Relaxed structures from a DFT study of a Si vacancy near the interface of Al2O3 on 4H-SiC(0001)

They can include metastable forms and reference structures, such as a clean host or a free molecule. Learned potentials proposed many of the starting structures, and made any amorphous part.

A periodic cell (Al50C75H4O81Si74, charge +1, net moment 1 μB), relaxed in r2SCAN:
284
Lattice="11.0974 0 0 -0.4268 11.0892 0 0.2194 0.2714 24.2736" pbc="T T T"
C 8.17 0.784 0.116
C 10.318 3.067 0.216
C 7.307 3.734 0.203
C 4.273 4.43 0.168
C 6.475 6.644 0.214
C 0.427 8.196 0.198
C 8.67 8.9 0.248
C 5.576 9.618 0.169
C 0.048 0.08 0.278
C 5.166 1.504 0.302
C 3.417 7.508 0.27
C 2.575 10.471 0.267
C 2.205 2.327 0.363
C 1.282 5.223 0.363
C 9.455 5.968 0.416
Si 6.478 0.252 0.795
Si 8.599 2.508 0.784
Si 5.602 3.256 0.828
Si 4.735 6.176 0.757
Si 6.886 8.388 0.776
Si 8.991 10.668 0.85
Si 0.453 1.829 0.878
Si 7.725 5.437 0.887
Si 1.694 7.005 0.86
Si 3.915 9.201 0.891
Si 0.867 9.881 0.877
Si 3.486 1.061 0.975
Si 2.634 4.042 0.993
Si 10.697 4.725 1.046
Si 9.908 7.685 0.981
C 6.461 0.286 2.719
C 8.591 2.514 2.721
C 5.592 3.255 2.733
C 4.73 6.22 2.718
C 6.907 8.431 2.693
C 9.018 10.66 2.749
C 3.464 1.049 2.82
C 0.484 1.795 2.773
C 2.612 4.013 2.836
C 7.731 5.465 2.773
C 1.744 6.961 2.765
C 9.876 7.697 2.836
C 3.876 9.2 2.76
C 0.906 9.916 2.768
C 10.713 4.732 2.879
Si 5.188 7.949 3.341
Si 1.749 0.549 3.415
Si 9.862 1.295 3.39
Si 6.886 2.017 3.36
Si 3.907 2.779 3.429
Si 8.99 4.226 3.428
Si 6.019 4.98 3.372
Si 3.043 5.749 3.415
Si 8.155 7.195 3.398
Si 2.181 8.681 3.407
Si 10.292 9.431 3.415
Si 7.312 10.152 3.371
Si 4.338 10.9 3.409
Si 0.906 3.501 3.459
Si 0.056 6.468 3.459
C 6.159 4.848 5.223
C 5.221 8.14 5.197
C 1.749 0.548 5.305
C 9.861 1.296 5.291
C 6.877 2.012 5.272
C 3.892 2.764 5.313
C 0.9 3.493 5.335
C 9.008 4.237 5.316
C 2.861 5.683 5.262
C 0.044 6.469 5.335
C 8.156 7.207 5.294
C 2.176 8.684 5.302
C 10.292 9.435 5.303
C 7.314 10.163 5.274
C 4.315 10.903 5.297
Si 6.448 0.289 5.92
Si 3.453 1.039 5.934
Si 0.469 1.773 5.944
Si 8.571 2.518 5.932
Si 5.59 3.246 5.942
Si 7.733 5.498 5.945
Si 9.859 7.713 5.935
Si 6.887 8.435 5.934
Si 3.872 9.171 5.939
Si 0.898 9.915 5.938
Si 9.01 10.663 5.924
Si 2.615 3.991 5.96
Si 10.72 4.74 5.953
Si 1.752 6.977 5.966
C 6.442 0.289 7.802
C 3.459 1.04 7.813
C 0.475 1.772 7.824
C 8.567 2.517 7.818
C 5.607 3.257 7.816
C 2.609 3.991 7.833
C 10.717 4.734 7.831
C 7.739 5.485 7.815
C 1.749 6.952 7.839
C 9.861 7.707 7.81
C 6.874 8.437 7.812
C 3.882 9.176 7.823
C 0.904 9.903 7.82
C 9.004 10.659 7.807
C 4.744 6.217 8.005
Si 8.136 0.787 8.448
Si 5.172 1.53 8.438
Si 10.279 3 8.448
Si 4.317 4.467 8.449
Si 10.718 11.132 8.447
Si 2.184 2.268 8.462
Si 7.308 3.775 8.467
Si 1.328 5.222 8.472
Si 9.442 5.987 8.458
Si 6.477 6.715 8.459
Si 3.443 7.463 8.463
Si 0.465 8.181 8.466
Si 8.577 8.936 8.451
Si 5.592 9.659 8.468
Si 2.603 10.413 8.465
C 8.115 0.781 10.34
C 5.172 1.547 10.305
C 10.267 2.986 10.326
C 9.454 6.001 10.325
C 8.569 8.939 10.325
C 10.723 11.116 10.328
C 2.193 2.276 10.367
C 7.317 3.796 10.378
C 4.322 4.48 10.352
C 1.326 5.204 10.371
C 6.465 6.704 10.354
C 3.447 7.445 10.368
C 0.476 8.164 10.355
C 5.581 9.653 10.37
C 2.605 10.422 10.365
Si 0.47 1.76 10.918
Si 8.55 2.502 10.911
Si 5.618 3.261 10.94
Si 8.993 10.657 10.923
Si 6.402 0.292 10.99
Si 3.484 1.062 10.972
Si 2.617 3.998 10.964
Si 10.688 4.726 10.954
Si 7.786 5.537 11.048
Si 4.758 6.216 10.955
Si 1.743 6.918 10.981
Si 9.853 7.722 10.976
Si 6.871 8.426 11.009
Si 3.874 9.166 10.974
Si 0.902 9.882 10.966
H 0.5 1.715 12.391
H 4.73 6.192 12.447
O 10.582 4.674 12.536
O 6.179 0.342 12.618
O 3.628 1.15 12.646
O 8.428 2.445 12.568
O 5.602 3.192 12.608
O 2.765 4.015 12.641
O 1.825 6.871 12.642
O 9.743 7.9 12.626
O 6.905 8.287 12.606
O 3.756 9.256 12.623
O 0.886 9.684 12.608
O 9.069 10.741 12.554
O 8.002 5.703 12.677
Al 4.25 10.829 13.491
Al 3.998 2.898 13.581
Al 8.112 7.436 13.571
Al 9.354 4.124 13.673
Al 2.001 8.489 13.692
Al 10.17 9.442 13.706
Al 9.568 1.057 13.762
Al 6.903 2.37 13.766
Al 2.551 5.433 13.94
O 10.326 2.636 14.138
O 10.496 11.136 14.408
O 7.963 1.035 14.612
O 5.139 1.947 14.642
O 7.737 3.778 14.599
O 8.694 8.923 14.623
O 2.713 10.156 14.606
O 3.933 4.402 14.734
O 2.877 7.097 14.733
O 0.464 8.748 14.782
O 2.05 1.719 14.867
Al 1.11 11.092 14.874
O 1.261 4.574 14.964
Al 0.707 2.827 15.056
O 9.758 5.252 15.055
O 5.158 10.459 15.139
O 7.614 6.832 15.244
Al 7.931 5.148 15.736
Al 6.689 11.182 15.782
Al 0.132 5.513 15.983
Al 3.828 9.622 16.071
Al 8.145 8.392 16.226
Al 4.745 1.39 16.257
Al 4.445 4.412 16.419
Al 2.846 7.174 16.493
O 10.961 2.401 16.631
O 0.982 6.898 16.646
Al 0.376 8.625 16.607
O 0.595 10.697 16.612
O 6.237 4.398 16.756
O 4.536 8.011 16.822
O 6.404 1.386 16.898
O 2.315 8.895 16.855
O 7.369 10.02 16.905
O 3.476 11.131 17.03
O 4.059 2.791 17.137
O 9.704 8.466 17.152
O 8.881 5.068 17.321
O 3.258 5.547 17.268
Al 0.235 0.956 17.561
O 0.339 4.713 17.636
Al 6.854 2.957 17.684
Al 10.035 3.577 17.747
O 7.295 7.451 17.72
Al 1.923 10.458 17.856
O 8.531 2.624 18.081
Al 5.631 7.783 18.2
O 1.846 1.119 18.378
Al 1.874 5.185 18.403
Al 8.648 6.484 18.36
O 9.664 11.226 18.546
Al 3.282 2.133 18.578
O 0.58 9.08 18.615
Al 7.118 10.317 18.685
O 5.542 9.485 18.89
Al 9.898 9.084 18.97
O 10.631 2.622 19.231
O 2.381 3.575 19.201
Al 9.151 1.466 19.395
O 6.168 3.46 19.351
O 9.825 7.248 19.424
O 2.689 10.013 19.358
O 4.6 1.195 19.475
O 5.361 6.457 19.505
O 7.367 0.816 19.56
O 8.187 9.307 19.612
O 1.69 6.448 19.677
Al 4.305 10.478 19.664
O 8.137 5.514 19.768
Al 1.781 8.424 19.822
Al 6.477 5.115 19.932
Al 1.016 2.841 20.099
Al 5.933 2.043 20.44
O 3.384 8.133 20.597
Al 9.434 6.288 20.919
O 1.52 1.37 21.035
Al 4.427 6.889 21.038
O 10.21 9.698 20.954
O 9.622 1.162 21.199
O 0.683 4.18 21.183
Al 1.507 5.815 21.415
Al 8.517 9.186 21.401
O 4.512 10.335 21.433
Al 11.161 0.264 21.477
O 1.369 9.087 21.516
O 4.431 2.56 21.601
O 3.422 5.475 21.596
O 11.024 6.84 21.738
O 8.285 7.398 21.717
O 7.208 2.338 21.79
O 6.442 5.143 21.776
O 5.723 7.879 21.848
O 9.251 4.688 22.014
Al 3.029 9.331 22.024
O 7.272 10.359 21.967
Al 2.993 1.445 22.108
Al 8.262 0.943 22.37
Al 7.658 3.956 22.506
Al -0.008 8.525 22.511
Al 5.753 9.599 22.473
Al 3.945 4.068 22.6
Al 6.879 6.783 22.555
Al 10.845 4.196 22.722
O 2.749 10.962 23.028
O 0.388 0.362 23.137
O 3.517 8.046 23.124
O 9.369 9.153 23.116
O 2.606 2.817 23.169
O 1.23 5.251 23.217
H 5.358 1.763 23.482
H 9.732 6.288 23.603

A periodic cell (Al50C75H4O81Si74, charge -1, net moment 1 μB), relaxed in r2SCAN:
284
Lattice="11.0974 0 0 -0.4268 11.0892 0 0.2194 0.2714 24.2736" pbc="T T T"
C 8.171 0.785 0.121
C 10.32 3.068 0.222
C 7.308 3.734 0.209
C 4.275 4.426 0.168
C 6.48 6.644 0.215
C 0.435 8.193 0.205
C 8.677 8.902 0.248
C 5.58 9.617 0.168
C 0.052 0.08 0.29
C 5.167 1.502 0.305
C 3.425 7.498 0.263
C 2.58 10.464 0.274
C 2.205 2.325 0.373
C 1.288 5.223 0.376
C 9.458 5.966 0.42
Si 6.477 0.253 0.804
Si 8.599 2.51 0.797
Si 5.599 3.256 0.84
Si 4.735 6.178 0.765
Si 6.891 8.389 0.779
Si 0.452 1.829 0.889
Si 7.727 5.439 0.9
Si 1.702 7.002 0.871
Si 3.914 9.195 0.887
Si 0.866 9.885 0.883
Si 8.995 10.671 0.855
Si 3.484 1.06 0.979
Si 2.633 4.042 1.004
Si 9.91 7.686 0.989
Si 10.702 4.729 1.058
C 6.463 0.284 2.722
C 8.593 2.513 2.727
C 5.593 3.256 2.736
C 4.734 6.217 2.703
C 6.912 8.43 2.689
C 3.466 1.047 2.821
C 0.486 1.795 2.779
C 2.619 4.013 2.841
C 7.73 5.463 2.777
C 1.751 6.958 2.768
C 9.879 7.695 2.84
C 3.877 9.197 2.751
C 0.908 9.915 2.773
C 9.018 10.658 2.751
C 10.716 4.731 2.885
Si 5.184 7.944 3.334
Si 1.75 0.548 3.419
Si 9.863 1.294 3.397
Si 6.881 2.02 3.37
Si 3.909 2.781 3.436
Si 8.989 4.229 3.439
Si 6.01 4.987 3.398
Si 3.055 5.75 3.444
Si 8.154 7.191 3.404
Si 2.183 8.677 3.409
Si 10.294 9.429 3.418
Si 7.311 10.148 3.376
Si 4.335 10.895 3.41
Si 0.914 3.505 3.47
Si 0.065 6.469 3.468
C 6.122 4.879 5.232
C 5.225 8.141 5.178
C 1.752 0.543 5.307
C 9.864 1.29 5.296
C 6.876 2.005 5.279
C 3.895 2.761 5.316
C 0.91 3.488 5.342
C 9.012 4.237 5.324
C 2.919 5.694 5.271
C 0.05 6.469 5.342
C 8.157 7.2 5.297
C 2.179 8.678 5.302
C 10.294 9.429 5.306
C 7.317 10.152 5.278
C 4.314 10.901 5.299
Si 6.454 0.285 5.912
Si 3.462 1.042 5.926
Si 0.474 1.773 5.938
Si 8.571 2.515 5.925
Si 5.599 3.269 5.925
Si 2.635 4.018 5.943
Si 10.726 4.732 5.947
Si 7.708 5.482 5.931
Si 9.861 7.699 5.931
Si 6.884 8.422 5.925
Si 3.881 9.162 5.928
Si 0.905 9.906 5.932
Si 9.011 10.656 5.92
Si 1.784 6.948 5.953
C 6.443 0.283 7.803
C 3.461 1.035 7.813
C 0.477 1.767 7.824
C 8.57 2.511 7.819
C 5.609 3.255 7.813
C 2.614 3.989 7.83
C 10.72 4.729 7.832
C 7.738 5.48 7.813
C 1.753 6.947 7.838
C 9.861 7.701 7.811
C 6.871 8.426 7.812
C 3.885 9.166 7.821
C 0.906 9.898 7.819
C 9.005 10.651 7.808
C 4.743 6.21 7.981
Si 8.137 0.781 8.438
Si 5.176 1.532 8.426
Si 2.19 2.27 8.448
Si 10.282 2.996 8.438
Si 4.326 4.491 8.432
Si 9.438 5.979 8.447
Si 6.45 6.695 8.448
Si 3.465 7.433 8.447
Si 8.573 8.923 8.443
Si 10.72 11.125 8.437
Si 7.307 3.772 8.454
Si 1.336 5.218 8.46
Si 0.472 8.169 8.455
Si 5.592 9.648 8.46
Si 2.61 10.404 8.453
C 8.116 0.775 10.339
C 5.175 1.54 10.303
C 10.269 2.982 10.325
C 9.459 5.995 10.324
C 8.569 8.932 10.325
C 10.723 11.111 10.324
C 2.193 2.271 10.364
C 7.32 3.79 10.377
C 4.323 4.465 10.352
C 1.331 5.2 10.37
C 6.476 6.696 10.362
C 3.444 7.444 10.37
C 0.478 8.16 10.355
C 5.582 9.644 10.375
C 2.607 10.418 10.364
Si 0.471 1.756 10.907
Si 8.551 2.497 10.898
Si 5.618 3.259 10.926
Si 10.695 4.723 10.946
Si 4.758 6.208 10.937
Si 8.993 10.65 10.911
Si 6.401 0.285 10.982
Si 3.485 1.06 10.961
Si 2.624 3.994 10.953
Si 7.789 5.532 11.042
Si 1.749 6.915 10.973
Si 9.855 7.718 10.965
Si 6.871 8.412 11.008
Si 3.871 9.156 10.966
Si 0.903 9.879 10.954
H 0.494 1.706 12.384
H 4.719 6.18 12.434
O 10.598 4.668 12.533
O 9.07 10.736 12.549
O 6.18 0.343 12.619
O 3.63 1.154 12.644
O 8.432 2.437 12.565
O 5.614 3.189 12.605
O 2.765 4.011 12.642
O 1.823 6.867 12.645
O 9.747 7.897 12.625
O 6.914 8.281 12.611
O 3.743 9.255 12.626
O 0.882 9.692 12.606
O 8.028 5.679 12.684
Al 4.245 10.833 13.478
Al 4.015 2.911 13.559
Al 9.343 4.139 13.648
Al 8.122 7.428 13.563
Al 9.561 1.066 13.743
Al 2.013 8.495 13.672
Al 10.163 9.448 13.688
Al 6.904 2.365 13.752
Al 2.549 5.438 13.919
O 10.314 2.644 14.138
O 10.475 11.139 14.413
O 7.96 1.035 14.61
O 5.133 1.955 14.643
O 7.733 3.774 14.6
O 8.701 8.915 14.624
O 2.714 10.158 14.609
O 3.934 4.408 14.731
O 2.879 7.1 14.732
O 0.471 8.774 14.779
O 2.026 1.696 14.885
Al 1.091 11.068 14.866
Al 0.698 2.822 15.048
O 1.264 4.569 14.963
O 9.757 5.253 15.049
O 5.153 10.464 15.139
O 7.614 6.83 15.244
Al 7.937 5.146 15.728
Al 6.683 11.187 15.78
Al 0.133 5.509 15.974
Al 3.821 9.625 16.067
Al 8.142 8.392 16.223
Al 4.734 1.391 16.251
Al 4.437 4.41 16.416
Al 2.838 7.175 16.488
O 10.952 2.408 16.632
O 0.972 6.904 16.631
Al 0.368 8.631 16.603
O 0.583 10.687 16.615
O 6.226 4.396 16.762
O 4.53 8.011 16.826
O 6.394 1.389 16.897
O 2.312 8.895 16.857
O 7.364 10.021 16.9
O 3.47 11.132 17.029
O 4.048 2.791 17.138
O 9.698 8.467 17.156
O 8.881 5.075 17.317
O 3.249 5.547 17.269
Al 0.227 0.957 17.551
O 0.338 4.72 17.635
Al 6.842 2.958 17.692
Al 10.03 3.583 17.749
O 7.285 7.452 17.719
Al 1.916 10.458 17.855
O 8.522 2.636 18.084
Al 5.622 7.783 18.211
O 1.838 1.119 18.367
Al 1.871 5.184 18.412
Al 8.64 6.487 18.361
O 9.649 11.239 18.532
Al 3.273 2.13 18.58
O 0.578 9.075 18.614
Al 7.118 10.318 18.684
O 5.537 9.49 18.885
Al 9.898 9.083 18.984
O 10.623 2.633 19.233
O 2.372 3.572 19.202
Al 9.143 1.472 19.397
O 6.156 3.466 19.358
O 9.823 7.243 19.422
O 2.68 10.025 19.361
O 7.365 0.818 19.549
O 4.597 1.197 19.472
O 5.354 6.465 19.519
O 8.181 9.3 19.608
O 1.688 6.448 19.682
Al 4.301 10.477 19.671
O 8.13 5.514 19.763
Al 1.779 8.426 19.828
Al 6.469 5.122 19.946
Al 1.004 2.847 20.11
Al 5.913 2.054 20.456
O 3.39 8.145 20.582
Al 9.432 6.286 20.924
O 10.206 9.717 20.922
O 1.513 1.373 21.029
Al 4.42 6.904 21.073
O 9.615 1.171 21.197
O 0.674 4.187 21.185
Al 1.504 5.816 21.431
Al 8.525 9.19 21.405
O 4.519 10.335 21.433
Al 11.151 0.269 21.485
O 1.365 9.077 21.517
O 4.418 2.561 21.598
O 3.419 5.473 21.595
O 11.021 6.844 21.734
O 8.285 7.4 21.709
O 7.203 2.342 21.787
O 6.447 5.149 21.78
O 5.736 7.888 21.847
O 9.249 4.69 22.011
Al 3.026 9.337 22.034
O 7.277 10.366 21.961
Al 2.975 1.446 22.122
Al 8.262 0.949 22.385
Al 7.657 3.958 22.523
Al 0.006 8.511 22.543
Al 5.762 9.606 22.483
Al 3.933 4.068 22.619
Al 6.886 6.789 22.568
Al 10.844 4.204 22.741
O 2.745 10.961 23.017
O 0.39 0.367 23.136
O 3.515 8.026 23.101
O 9.383 9.154 23.104
O 2.594 2.822 23.168
O 1.23 5.258 23.217
H 5.361 1.758 23.485
H 9.735 6.286 23.607

A periodic cell (Al50C75H4O81Si74, net moment 2 μB), relaxed in r2SCAN:
284
Lattice="11.0974 0 0 -0.4268 11.0892 0 0.2194 0.2714 24.2736" pbc="T T T"
C 8.168 0.785 0.119
C 10.316 3.067 0.219
C 7.304 3.734 0.207
C 4.271 4.426 0.167
C 6.474 6.643 0.215
C 0.428 8.195 0.199
C 8.671 8.902 0.249
C 5.576 9.616 0.169
C 0.047 0.079 0.288
C 5.163 1.502 0.306
C 3.419 7.5 0.265
C 2.576 10.464 0.272
C 2.202 2.322 0.368
C 1.283 5.223 0.37
C 9.452 5.967 0.42
Si 6.474 0.252 0.799
Si 8.595 2.509 0.789
Si 5.597 3.256 0.832
Si 4.729 6.177 0.752
Si 6.887 8.39 0.776
Si 0.448 1.828 0.881
Si 7.723 5.438 0.893
Si 1.693 7.005 0.857
Si 3.911 9.197 0.885
Si 0.863 9.885 0.877
Si 8.991 10.671 0.851
Si 3.481 1.058 0.975
Si 2.627 4.039 0.992
Si 10.696 4.728 1.05
Si 9.906 7.688 0.982
C 6.46 0.285 2.721
C 8.59 2.513 2.725
C 5.59 3.257 2.737
C 4.727 6.219 2.708
C 6.908 8.43 2.691
C 3.463 1.046 2.82
C 0.482 1.793 2.776
C 2.611 4.008 2.833
C 7.726 5.465 2.777
C 1.742 6.96 2.76
C 9.875 7.696 2.838
C 3.876 9.197 2.754
C 0.906 9.914 2.771
C 9.016 10.659 2.751
C 10.71 4.731 2.881
Si 5.185 7.949 3.333
Si 1.747 0.547 3.414
Si 9.86 1.294 3.392
Si 6.88 2.019 3.362
Si 3.904 2.778 3.428
Si 8.986 4.228 3.431
Si 6.006 4.99 3.373
Si 3.038 5.746 3.402
Si 8.153 7.195 3.399
Si 2.18 8.679 3.403
Si 10.291 9.431 3.414
Si 7.309 10.151 3.372
Si 4.334 10.896 3.407
Si 0.905 3.501 3.459
Si 0.057 6.469 3.458
C 6.123 4.879 5.233
C 2.868 5.675 5.244
C 5.227 8.123 5.185
C 1.75 0.544 5.306
C 9.861 1.294 5.295
C 6.873 2.016 5.276
C 3.891 2.758 5.314
C 0.9 3.49 5.336
C 9.001 4.239 5.32
C 0.049 6.467 5.337
C 8.16 7.206 5.296
C 2.18 8.68 5.301
C 10.294 9.432 5.304
C 7.314 10.159 5.277
C 4.316 10.897 5.298
Si 6.451 0.287 5.915
Si 3.458 1.033 5.929
Si 0.47 1.77 5.939
Si 8.57 2.516 5.929
Si 5.587 3.252 5.938
Si 10.719 4.735 5.949
Si 7.725 5.499 5.943
Si 9.864 7.707 5.932
Si 6.888 8.428 5.928
Si 3.881 9.161 5.931
Si 0.903 9.909 5.933
Si 9.011 10.659 5.921
Si 2.619 3.987 5.95
Si 1.763 6.969 5.959
C 6.444 0.285 7.803
C 3.462 1.035 7.813
C 0.477 1.769 7.824
C 8.569 2.514 7.819
C 5.609 3.255 7.818
C 2.615 3.99 7.831
C 10.72 4.731 7.831
C 7.74 5.483 7.818
C 1.758 6.947 7.837
C 9.864 7.703 7.811
C 6.874 8.429 7.814
C 3.888 9.167 7.822
C 0.907 9.899 7.819
C 9.006 10.655 7.808
C 4.754 6.209 8.04
Si 8.139 0.783 8.444
Si 5.176 1.526 8.434
Si 10.282 2.996 8.443
Si 8.578 8.929 8.448
Si 10.721 11.127 8.442
Si 2.188 2.265 8.455
Si 7.31 3.772 8.463
Si 4.323 4.467 8.458
Si 1.334 5.218 8.466
Si 9.444 5.982 8.454
Si 6.478 6.707 8.473
Si 3.454 7.453 8.466
Si 0.472 8.174 8.46
Si 5.596 9.652 8.466
Si 2.608 10.406 8.459
C 8.117 0.777 10.34
C 5.176 1.542 10.306
C 10.27 2.983 10.326
C 9.459 5.997 10.325
C 8.572 8.934 10.327
C 10.726 11.112 10.326
C 2.195 2.272 10.366
C 7.32 3.792 10.381
C 4.324 4.469 10.363
C 1.331 5.2 10.371
C 6.476 6.699 10.371
C 3.449 7.443 10.376
C 0.481 8.159 10.354
C 5.585 9.646 10.375
C 2.609 10.418 10.364
Si 0.471 1.756 10.912
Si 8.552 2.498 10.905
Si 5.621 3.256 10.94
Si 8.996 10.653 10.918
Si 6.404 0.287 10.988
Si 3.487 1.059 10.967
Si 2.62 3.994 10.964
Si 10.694 4.723 10.951
Si 4.762 6.211 10.956
Si 1.747 6.915 10.98
Si 9.857 7.719 10.972
Si 6.875 8.42 11.015
Si 3.876 9.162 10.974
Si 0.905 9.879 10.96
Si 7.793 5.532 11.051
H 0.497 1.71 12.388
H 4.727 6.184 12.45
O 10.595 4.67 12.535
O 6.181 0.341 12.619
O 3.63 1.15 12.645
O 8.43 2.439 12.567
O 5.608 3.188 12.611
O 2.763 4.01 12.645
O 1.824 6.868 12.645
O 9.748 7.898 12.626
O 6.914 8.285 12.614
O 3.753 9.256 12.626
O 0.886 9.685 12.606
O 9.071 10.738 12.553
O 8.023 5.687 12.686
Al 4.25 10.831 13.488
Al 4.002 2.9 13.576
Al 8.122 7.433 13.572
Al 9.35 4.135 13.661
Al 2.006 8.492 13.686
Al 10.17 9.445 13.699
Al 9.566 1.062 13.753
Al 6.906 2.367 13.763
Al 2.55 5.434 13.934
O 10.321 2.641 14.137
O 10.491 11.139 14.408
O 7.963 1.034 14.612
O 5.134 1.944 14.644
O 7.736 3.776 14.601
O 8.701 8.919 14.626
O 2.714 10.158 14.607
O 3.934 4.403 14.735
O 2.878 7.098 14.735
O 0.468 8.759 14.782
O 2.042 1.714 14.871
Al 1.104 11.086 14.872
O 1.262 4.574 14.965
Al 0.703 2.827 15.052
O 9.759 5.254 15.052
O 5.159 10.456 15.138
O 7.615 6.831 15.245
Al 7.934 5.146 15.734
Al 6.687 11.183 15.782
Al 0.132 5.513 15.981
Al 3.827 9.623 16.07
Al 8.145 8.392 16.227
Al 4.741 1.392 16.259
Al 4.442 4.412 16.42
Al 2.842 7.175 16.493
O 10.958 2.405 16.63
O 0.978 6.902 16.641
Al 0.373 8.629 16.608
O 0.59 10.696 16.613
O 6.233 4.397 16.759
O 4.533 8.01 16.826
O 6.402 1.388 16.897
O 2.315 8.897 16.855
O 7.367 10.02 16.904
O 3.475 11.131 17.028
O 4.055 2.792 17.14
O 9.702 8.466 17.155
O 8.883 5.072 17.319
O 3.254 5.547 17.27
Al 0.232 0.96 17.561
O 0.34 4.717 17.637
Al 6.85 2.957 17.691
Al 10.034 3.58 17.748
O 7.29 7.452 17.72
Al 1.921 10.46 17.855
O 8.528 2.631 18.084
Al 5.626 7.783 18.208
O 1.845 1.121 18.372
Al 1.873 5.186 18.41
Al 8.644 6.485 18.362
O 9.657 11.23 18.539
Al 3.28 2.134 18.582
O 0.579 9.078 18.613
Al 7.119 10.317 18.685
O 5.54 9.488 18.887
Al 9.898 9.084 18.979
O 10.631 2.621 19.227
O 2.377 3.574 19.203
Al 9.148 1.468 19.397
O 6.162 3.463 19.355
O 9.824 7.246 19.423
O 2.684 10.021 19.358
O 4.601 1.195 19.471
O 5.357 6.461 19.514
O 7.367 0.818 19.553
O 8.184 9.303 19.611
O 1.689 6.449 19.681
Al 4.304 10.476 19.669
O 8.133 5.513 19.766
Al 1.781 8.426 19.825
Al 6.473 5.119 19.941
Al 1.011 2.844 20.105
Al 5.922 2.049 20.449
O 3.39 8.142 20.586
Al 9.432 6.288 20.923
O 10.208 9.708 20.939
O 1.516 1.371 21.031
Al 4.422 6.898 21.059
O 9.617 1.169 21.197
O 0.673 4.185 21.181
Al 1.502 5.817 21.425
Al 8.52 9.189 21.405
O 4.516 10.336 21.433
Al 11.155 0.268 21.484
O 1.367 9.081 21.514
O 4.422 2.56 21.597
O 3.418 5.475 21.596
O 11.02 6.844 21.735
O 8.283 7.399 21.713
O 7.204 2.34 21.789
O 6.444 5.147 21.779
O 5.73 7.885 21.848
O 9.248 4.69 22.014
Al 3.026 9.335 22.029
O 7.274 10.364 21.964
Al 2.982 1.443 22.116
Al 8.262 0.946 22.379
Al 7.656 3.957 22.516
Al -0.003 8.521 22.526
Al 5.757 9.604 22.478
Al 3.935 4.066 22.608
Al 6.882 6.787 22.562
Al 10.842 4.199 22.731
O 2.747 10.961 23.022
O 0.387 0.363 23.137
O 3.514 8.034 23.108
O 9.373 9.155 23.109
O 2.598 2.818 23.166
O 1.226 5.252 23.215
H 5.357 1.761 23.485
H 9.729 6.287 23.606
